Formula & Symmetry & Functional & Remark & Result \\
\hline
Ge1 Mg1 Sb2 & I-42d, tetragonal & r²SCAN+SOC & The undoped crystal's own electrons and holes change the coefficient by 10 μV/K or more up to 10¹⁸ per cm³ at 600 K and up to 10¹⁹ at 900 K, and the second set's often at heavier doping and lower temperature too. Those values hang on the gap, and on giving electrons and holes the same relaxation time. r2SCAN usually makes a gap too narrow. HSE06 gives these bands a gap of 0.87 eV & 300 K thermoelectric power (TEP) without doping -21 μV K⁻¹ \\
Al3BC & P63/mmc & r²SCAN+SOC & The undoped crystal's own electrons and holes change the coefficient by 10 μV/K or more up to 10¹⁸ per cm³ at 600 K and up to 10¹⁹ at 900 K, and the second set's often at heavier doping and lower temperature too. Those values hang on the gap, and on giving electrons and holes the same relaxation time. r2SCAN usually makes a gap too narrow. HSE06 gives these bands a gap of 0.99 eV & 300 K thermoelectric power (TEP) without doping -446 μV K⁻¹ \\
zinc indium sulfide (Zn3In2S6) & P3m1, trigonal & r²SCAN+SOC & The undoped crystal's own electrons and holes change the coefficient by 10 μV/K or more up to 10¹⁹ per cm³ at 600 K and up to 10¹⁹ at 900 K, and the second set's often at heavier doping and lower temperature too. Those values, of which some even have their sign reversed, hang on the gap, and on giving electrons and holes the same relaxation time. r2SCAN usually makes a gap too narrow. HSE06 gives these bands a gap of 0.74 eV & thermoelectric power of the undoped crystal parallel to the c axis at room temperature -616 μV K⁻¹; thermoelectric power of the undoped crystal parallel to the c axis at 600 K -354 μV K⁻¹; thermoelectric power of the undoped crystal parallel to the c axis at 900 K -265 μV K⁻¹ \\
As1 Te1 & P-3m1, trigonal & r²SCAN+SOC & The undoped crystal's own electrons and holes change the coefficient by 10 μV/K or more up to 10¹⁹ per cm³ at 300 K, up to 10²⁰ at 600 K and up to 10²⁰ at 900 K, and the second set's often at heavier doping and lower temperature too. Those values, of which some even have their sign reversed, hang on the overlap, and on giving electrons and holes the same relaxation time. r2SCAN can close a real gap & 600 K thermoelectric power (TEP) without doping -24 μV K⁻¹; 900 K thermoelectric power (TEP) without doping -39 μV K⁻¹ \\
Re2SbO6 & C2/c & HSE06+SOC & - & 300 K thermoelectric power (TEP) without doping -5 μV K⁻¹; 600 K thermoelectric power (TEP) without doping -6 μV K⁻¹; 900 K thermoelectric power (TEP) without doping -4 μV K⁻¹ \\
titanium trisulphide & Cmcm, orthorhombic & HSE06+SOC & - & Seebeck tensor component Sbb at 600 K without doping -5 μV K⁻¹ \\
Ge1 S4 Sc2 & Pnma, orthorhombic & r²SCAN+SOC & - & 600 K thermoelectric power (TEP) without doping 58 μV K⁻¹ \\
Sb2 Si1 Te4 & R-3m, rhombohedral & HSE06+SOC & - & 600 K thermoelectric power (TEP) without doping 56 μV K⁻¹ \\